At the HSE06 hybrid DFT level, BaCu2P4 in Fddd, No. 70 shows a calculated E_g of 0.00 eV.